Formula & Space group & Functional & Remark & Magnetic moment [μ_B/atom] \\
\hline
MgVH4 & P4/mmm & r2SCAN & - & 0.00 \\
pyrite-type SnO2 & Pa-3 & PBE & - & 0.00 \\
SrI2 & Fm-3m & r2SCAN & - & 0.00 \\
Mn5PdGa3 & P-1 & r2SCAN & the magnetic order is undecided & 0.08 \\
ThUCl8 & I-4 & r2SCAN+U & the magnetic order is undecided & 0.20 \\
IrSeI & P6_3mc & r2SCAN+D4 & - & 0.00 \\
NaCrF3 & Pnma & r2SCAN+U & - & 0.00 \\
SiBrF3 & R3m & rev-vdW-DF2 & - & 0.00 \\
CrNb3N3 & Pm-3m & PBE & - & 0.40 \\
InOsO4 & P-42_1m & r2SCAN & - & 0.00 \\
Na3Ni2RuO6 & C2/m & r2SCAN+U & the magnetic order is undecided & 0.00 \\
La3Ta2N6 & I4/mmm & PBE & - & 0.00 \\
RaBa2Br6 & P-62m & r2SCAN+rVV10 & - & 0.00 \\
Mn2GeO4 & Imma & r2SCAN+U & - & 0.00 \\
Rb2CuMnCl6 & P4_2/mnm & PBE & - & 0.40 \\
RbPH2 & P2_1/m & r2SCAN & - & 0.00 \\
GdPtSn & Pnma & r2SCAN & the magnetic order is undecided & 0.00 \\
InTaOBr4 & P4 & r2SCAN & - & 0.00 \\
LaLuO3 & P3m1 & HSE06 & - & 0.00 \\
antiperovskite Ce3InN & - & PBE & - & 0.48 \\
Fe2WO6 & Fdd2 & r2SCAN+U & - & 0.00 \\
BaCo2As2 & I4/mmm & PBEsol & the magnetic order is undecided & 0.13 \\
Bi3InO6 & R3 & r2SCAN+U & - & 0.00 \\
Eu2CoO4 & I4/mmm & r2SCAN+rVV10 & - & 1.86 \\